*NH3 → *NH2 + *H on Rh(111) predosed with fluorine to 11.9 atoms nm⁻², cell cross-section 1.01 nm^2 / r2SCAN+rVV10//rev-vdW-DF2 (remark: the same calculation in rev-vdW-DF2 missed its lab check on clean surfaces' barriers; the slab's lower magnetic state isn't used) / activation barrier from the adsorbed reactant 2.56 eV / energy of the transition state less that on the clean surface, both relative to the gas -0.03 eV
reaction Ir(CH2CHCHCH2)(Cp)* → Ir(CH2CHCHCH2)* + (Cp)* on Ir(211) precovered with 7.7 O per nm², cell cross-section 1.82 nm^2 / RPBE//rev-vdW-DF2 (remark: the barrier may be too high, as the path starts above the reactants' lowest state; DFT didn't follow the whole path; the reactant is unbound in this method, so this means little) / activation barrier from the adsorbed reactant 2.75 eV